Compound	Case	Theory	Remark	Result
a-In–Ga–Zn–O with cation ratio In:Ga:Zn = 2:1:1	In atom (bonded to 5 O and 1 H; to 6 O without the defect; 2.02 Å from the defect) at an O vacancy with one H 2.6 Å away (charge -1; as H on metal; the missing O was bonded to 1 In, 1 Ga and 2 Zn; the metals nearest to the vacant site are Ga at 1.6 Å, In at 1.7 Å, Zn at 2.2 Å, Zn at 2.3 Å and Zn at 3.6 Å)	HSE06 on r2SCAN geometries	such values missed their lab check, which had only other elements; a learned potential made the glass; metals trap two of the electrons, and in HSE06 such forms are almost never as stable as charge +1; the sign means little, as η is near 1	quadrupole coupling C_Q of ¹¹⁵In 196 MHz
aqueous conversion of [Cr(C3H2O4)(OH)(H2O)3] (octahedral, quartet, ligand bound by 2 carboxyl O) to [Cr(C3H2O4)(OH)(H2O)4] (octahedral, quartet, ligand bound by 1 carboxyl O)	balanced by liquid water; ligand, in any protonation state: malonate	r2SCAN-D4/SMD//B3LYP-D4 with no outer waters	not checked against measurements	standard Gibbs energy change at 25 °C 32.7 kJ/mol
sinoite (disilicon dinitride oxide)	complex formed by substitutional Al on the Si site and substitutional B on the Si site, charge +1, spin 3/2, about C1 symmetry, nucleus: N with 2 Si at 1.77 Å and 1 Al at 1.90 Å, 2.99 Å from the atom with the most spin	r2SCAN on HSE06 geometries	-	quadrupole coupling eQVzz/h of ¹⁴N 3.50 MHz; net spin on the atom (in its Voronoi cell) 0.634 electrons
Si3H8 adsorbed on Ru/Si-terminated CsCl-type RuSi(110) precovered with 14.4 Si per nm²	0.97 nm² cell	optB88-vdW//rev-vdW-DF2	the same calculation in rev-vdW-DF2 missed its lab check on clean surfaces; an adsorbate has partly split; it may split as it lands; the clean surface was searched harder than the layer; it binds differently on the clean surface	change in adsorption energy from the clean surface (positive if weaker) 2.84 eV